DFT results

LDA predicts that Li3Y3Pd2PtSi3 (space group #8) (Cm order) (remark: doubtful: it includes the strain energy of another functional's geometry) has a formation energy from the elements of -0.8 eV atom⁻¹. PBEsol gives Y6P2SbAs3 (space group #8) a formation energy from the elements of -1.5 eV atom⁻¹. PBEsol gives Ru2Ni2Ge3Si (space group #6) a mean atomic volume of 14 Å³/atom. HSE06 gives LaY2B6 (space group #166) (+1% biaxial strain in the (0001) plane) a theoretical bandgap energy of 0.0 eV.